Simulation summary

RhCu2Zn5 (C2/m, #12), neutral antisite zinc on the rhodium sublattice (Zn_{Rh}), 32-atom supercell by LDA => DOS within ~0.4 eV of E_F 0.281 states/eV per atom
Mg2Ir5ZnB2 (P4/mbm, #127), copper on the iridium site (Cu_{Ir}) (14-fold site), 1 out of 20 by HSE06 => DOS within ~0.4 eV of E_F 0.221 states/eV per atom
MnRuRh2Ga2 (Cm, #8) by r²SCAN => DOS within ~0.4 eV of E_F 0.466 states/eV per atom, spin polarisation of the electronic states near the Fermi level 43.41 %, maximum site-projected spin moment 3.827 μB, mixing enthalpy with respect to Cmmm MnRh3Ga2 and Cmmm MnRu3Ga2 6.602 meV atom⁻¹
antiperovskite La3InN by r2SCAN+rVV10 => DOS within ~0.4 eV of E_F 0.481 states/eV per atom
Au2InSb (Pm) by r²SCAN => DOS within ~0.4 eV of E_F 0.383 states/eV per atom
Zr4Co7Ge6 (Im-3m, #229), gallium on the cobalt site (Ga_{Co}) (6-fold site), 1 out of 14 by r²SCAN => DOS within ~0.4 eV of E_F 0.635 states/eV per atom
Ni4AuS8 (F-43m), neutral Au-on-Ni antisite, 26-atom cell by r2SCAN+rVV10 => DOS within ~0.4 eV of E_F 0.525 states/eV per atom
TiCu2Al (P63/mmc), Pt substituting for Cu, 1 in 16 by GGA-PBEsol => DOS within ~0.4 eV of E_F 0.472 states/eV per atom
Hf2C (Fd-3m, #227) by BLYP => DOS within ~0.4 eV of E_F 0.405 states/eV per atom
PdCoNiAuIn6 (Pm, #6) by SCAN => DOS within ~0.4 eV of E_F 0.350 states/eV per atom
Nb2Fe3Co (P6_3/mmc, #194), zinc on the iron site (Zn_{Fe}), 1 out of 18 by GGA-PBEsol => DOS within ~0.4 eV of E_F 1.300 states/eV per atom, spin polarisation of the electronic states near the Fermi level 4.13 %, total spin magnetic moment of the cell 13.52 μB, maximum site-projected spin moment 1.154 μB
Fe6CoNi5 (P4/mmm, #123), platinum on the cobalt site (Pt_{Co}), 1 out of 4 by GGA-PBEsol => DOS within ~0.4 eV of E_F 0.946 states/eV per atom, spin polarisation of the electronic states near the Fermi level -19.87 %, total spin magnetic moment of the cell 78.38 μB, maximum site-projected spin moment 2.608 μB